Calculated properties

Compound; Symmetry; Case; Functional; Remark; Result
Al(N(CH3)2)Cl adsorbed on Al-terminated θ-CuAl2(001); -; -; r2SCAN+rVV10//rev-vdW-DF2; the same calculation in rev-vdW-DF2 missed its lab check; formation energy (against Al(s), CH4(g), NH3(g), HCl(g) and H2(g)) -1.04 eV
F on O's site in amorphous InGaZnO4 of low density (5.24 g/cm³); -; at an O site originally bonded to Zn at 1.86 Å, Zn at 1.89 Å, In at 2.05 Å, Fermi level at the conduction band minimum, against ½F2 and ½O2; HSE06; "a learned potential made the glass; not checked against measurements; one site in one model"; formation energy (charge +1) -0.91 eV
CF3CO on Rh(111) with 6.0 preadsorbed O atoms per nm²; -; simulation cell of 1.01 nm² in the surface plane; rev-vdW-DF2; this method missed its lab check on clean surfaces; "formation energy (against H2O(g), CH4(g), HF(g) and H2(g)) 3.96 eV; change in adsorption energy from the clean surface (positive if weaker) 0.33 eV"
Ru(C2H5)(CO) adsorbed on Ru(0001); -; -; RPBE//rev-vdW-DF2; "the same calculation in rev-vdW-DF2 missed its lab check; some starts fell apart, so it may be short-lived"; formation energy (against Ru(s), CH4(g), H2O(g) and H2(g)) 3.83 eV
CH3C(N)NCO* on Cu(111); -; -; r2SCAN+rVV10//rev-vdW-DF2; the same calculation in rev-vdW-DF2 missed its lab check; formation energy (against CH4(g), NH3(g), H2O(g) and H2(g)) 5.71 eV
CHC on the (111) surface of iridium precovered with 4.8 CH3C species per nm²; -; simulation cell of 1.03 nm² in the surface plane; r2SCAN+rVV10//rev-vdW-DF2; the same calculation in rev-vdW-DF2 missed its lab check on clean surfaces; "formation energy (against CH4(g) and H2(g)) 3.13 eV; change in adsorption energy from the clean surface (positive if weaker) 0.52 eV"
O vacancy near the interface of HfO2/SiO2 on Si(001); -; 0.9 Å into the amorphous SiO2 from interface 4, the lower (001) face of Si against SiO2, at a site bonded to 2 Si, Fermi level at the VBM of Si, against O2 molecules; HSE06; "one site in one model; not converged with the cell's size; not checked against measurements"; formation energy (charge +2) 5.83 eV
O interstitial in an amorphous In-Zn mixed oxide (In:Zn = 2:1 by moles of metal); -; peroxide configuration when the defect charge is 0, one O coordinated to In at 2.17 and 2.18 Å, the other to In at 2.14 and 2.26 Å, Fermi energy at the conduction band edge, relative to ½O2; HISS; "a learned potential made the glass; not checked against measurements, and a related check on crystals missed; a single hole may be bound too weakly; one site in one model"; formation energy (charge -1) 0.07 eV
MoC (molybdenum carbide); No. 187; V_Mo[0], rich limits from the elemental reference phases or the onset of spontaneous vacancy formation, neglecting secondary compound phases; RPBE on r2SCAN geometries; not checked against measurements; "formation energy (Mo-rich) 5.59 eV; formation energy (C-rich) 5.22 eV"
N_O defect in a-In-Ga-O (In/Ga = 2/1); -; relative to half a molecule each of N2 and O2, electron chemical potential at the CBM, O site with original nearest neighbours Ga at 1.86, 1.94 Å and In at 2.26 Å; HSE06 (relaxed in HSE06); "a learned potential made the glass; not checked against measurements, and a related check on crystals missed; one site in one model"; "formation energy (charge +1) 4.85 eV; formation energy (charge 0) 4.78 eV; formation energy (charge -1) 3.81 eV"
MoH((CH3)3CN)2Cl adsorbed on Mo(110); -; -; r2SCAN+rVV10//rev-vdW-DF2; "the same calculation in rev-vdW-DF2 missed its lab check; a ligand is bound by another atom than usual"; formation energy (against Mo(s), CH4(g), NH3(g), HCl(g) and H2(g)) 0.97 eV
N occupying the oxygen site in amorphous 2:1:1 In-Ga-Zn oxide; -; parent site O, CN = 3: Ga 1.87 Å, In 2.10 Å, In 2.25 Å, Fermi level: CBM, references: ½N2, ½O2; HISS; "a learned potential made the glass; not checked against measurements, and a related check on crystals missed; a single hole may be bound too weakly; one site in one model"; formation energy (charge 0) 4.54 eV
TiCpCl adsorbed on Al-terminated Al3Ti(110); -; -; r2SCAN+rVV10//rev-vdW-DF2; the same calculation in rev-vdW-DF2 missed its lab check; formation energy (against Ti(s), CH4(g), HCl(g) and H2(g)) 2.90 eV
F_O defect in a-Ga-Zn-O (Ga/Zn = 2/1); -; O site, pre-defect bonds to Ga of 1.89/1.93/1.96 Å, E_F = E_C, vs. ½F2 and ½O2; HSE06 (relaxed in HSE06); "a learned potential made the glass; not checked against measurements; one site in one model; includes a lasting rearrangement of the glass"; formation energy (charge -1) -0.53 eV
interstitial Cl in amorphous Ga-Zn oxide (Ga:Zn = 1:2); -; at a site where it rests at charge -1 as a chloride ion, with Cl bonded to Ga at 2.44 Å, Zn at 2.77 Å, Fermi level at the conduction band minimum, against ½Cl2; HSE06 (relaxed in HSE06); "a learned potential made the glass; not checked against measurements; one site in one model"; formation energy (charge -1) -1.39 eV
SiOC(CH3)(CHC(CH3)(O)) adsorbate on Co(0001); -; -; rev-vdW-DF2; "this method missed its lab check; some starts fell apart, so it may be short-lived"; formation energy (against CH4(g), H2O(g), SiH4(g) and H2(g)) 3.38 eV
amorphous indium gallium zinc oxide (In:Ga:Zn = 1:3:6 in atomic ratio) with interstitial fluorine; -; site where it relaxes to a fluoride ion in the -1 charge state, d(F–In) = 2.11 Å, d(F–Zn) = 2.16, 2.26 Å, E_F = E_C, μ_F = ½E(F2); HISS; "a learned potential made the glass; not checked against measurements; one site in one model"; formation energy (charge -1) -4.02 eV
CH3CHCH on the Hf/N-terminated (100) surface of HfN; -; -; r2SCAN+rVV10//rev-vdW-DF2; "the same calculation in rev-vdW-DF2 missed its lab check; the program warned about an electronic state"; formation energy (against CH4(g) and H2(g)) 2.50 eV
interstitial oxygen near the interface of SiO2 on Si3N4; -; 2.4 Å into the amorphous Si3N4 from interface 1, bonded to 2 Si at charge 0, bonded to 2 Si at charge -2, Fermi level at the VBM of amorphous Si3N4, against O2 molecules; r²SCAN; "one site in one model; not checked against measurements"; "formation energy (charge 0) -1.88 eV; formation energy (charge -1) -0.40 eV; formation energy (charge -2) 0.53 eV"
self-trapped holes (peroxide, charge state +2) in amorphous In-Ga-O (In:Ga = 1:1); -; E_F at the conduction band minimum, pristine-film reference, on atoms within a few Å of an O site with states at the VBM (original first shell: 1 Ga at 1.87 Å, 2 In at 2.04 and 2.23 Å); HSE06 (relaxed in HSE06); "a learned potential made the glass; not checked against measurements, and a related check on crystals missed; one site in one model"; formation energy (charge +2) 2.37 eV
MoO2(HBr)(NH2)Br adsorbed on the Mo/N-terminated (001) surface of β-Mo2N; -; -; RPBE//rev-vdW-DF2; "the same calculation in rev-vdW-DF2 missed its lab check; some starts fell apart, so it may be short-lived"; formation energy (against Mo(s), HBr(g), NH3(g), H2O(g) and H2(g)) -3.86 eV
N on O's site in amorphous In-Ga-Zn oxide (In:Ga:Zn = 1:4:1); -; at an O site originally bonded to Ga at 1.80 Å, Ga at 1.81 Å, Ga at 2.03 Å, Fermi level at the conduction band minimum, against ½N2 and ½O2; r²SCAN; "a learned potential made the glass; not checked against measurements, and a related check on crystals missed; a single hole may be bound too weakly; one site in one model"; formation energy (charge 0) 4.63 eV
self-trapped holes (peroxide, charge state +2) in amorphous In-Ga-O (In:Ga = 1:2); -; at most a few Å from an O site at E_VBM, starting coordination 3 × In (r = 2.02, 2.08, 2.12 Å), μ_e at the CBM, vs. the perfect film; HISS; "a learned potential made the glass; not checked against measurements, and a related check on crystals missed; one site in one model"; formation energy (charge +2) 4.84 eV
N occupying the oxygen site in amorphous 2:1:3 In-Ga-Zn oxide; -; replacing O that was bonded to In at 2.10, 2.10 and 2.26 Å and Zn at 2.17 Å, Fermi energy at the conduction band edge, with respect to ½N2 and ½O2; HISS; "a learned potential made the glass; not checked against measurements, and a related check on crystals missed; a single hole may be bound too weakly; one site in one model"; formation energy (charge 0) 4.88 eV
SiBrCl adsorbed on the Si-terminated C54 TiSi2(111) surface; -; -; rev-vdW-DF2; "this method missed its lab check; some starts fell apart, so it may be short-lived"; formation energy (against HCl(g), SiH4(g), HBr(g) and H2(g)) -2.21 eV
Cl occupying the oxygen site in amorphous 3:2:1 In-Ga-Zn oxide; -; parent site O, CN = 3: Zn 2.01 Å, In 2.04 Å, In 2.10 Å, Fermi level: CBM, references: ½Cl2, ½O2; DD-PBE0; "a learned potential made the glass; not checked against measurements; one site in one model"; formation energy (charge +1) 1.33 eV
SiHCl2 on Si-terminated NiSi2(111); -; -; rev-vdW-DF2; this method missed its lab check; formation energy (against HCl(g), SiH4(g) and H2(g)) -2.42 eV
SiH3SiH2 on Si-terminated tetragonal MoSi2(112) in the presence of preadsorbed oxygen (7.3 × 10¹⁴ atoms/cm²); -; simulation cell of 1.24 nm² in the surface plane; rev-vdW-DF2; "this method missed its lab check on clean surfaces; the surface itself rearranges; the layer rearranges into a lower form than its reference; the layer has a lower arrangement that the search missed; may include a further rebuilding of the surface"; "formation energy (against SiH4(g) and H2(g)) -0.73 eV; change in adsorption energy from the clean surface (positive if weaker) 0.19 eV"
C2 on Si-terminated CoSi2(111) with 16.1 preadsorbed Si atoms per nm²; -; simulation cell of 1.12 nm² in the surface plane; rev-vdW-DF2; this method missed its lab check on clean surfaces; "formation energy (against CH4(g) and H2(g)) 5.15 eV; change in adsorption energy from the clean surface (positive if weaker) 1.03 eV"
CH3O on Al-terminated Al3Ta(110); -; -; RPBE//rev-vdW-DF2; the same calculation in rev-vdW-DF2 missed its lab check; formation energy (against CH4(g), H2O(g) and H2(g)) 0.20 eV
Ta(N(CH3)2)4(NH) adsorbed on N-terminated ε-TaN(10-11); -; -; RPBE//rev-vdW-DF2; "the same calculation in rev-vdW-DF2 missed its lab check; some starts fell apart, so it may be short-lived"; formation energy (against Ta(s), CH4(g), NH3(g) and H2(g)) 7.55 eV
one added water molecule (whole or as two hydroxyls) in amorphous In-Zn oxide (In:Zn = 5:1); -; at a site beside a void where it rests at charge 0 as two hydroxyls, with O bonded to In at 2.25 Å, In at 2.33 Å, In at 2.36 Å, and O bonded to In at 2.18 Å, In at 2.28 Å, In at 2.35 Å, Fermi level at the conduction band minimum, against water vapour; r²SCAN; "a learned potential made the glass; not checked against measurements, and a related check on crystals missed; without dispersion; one site in one model"; formation energy (charge 0) -1.72 eV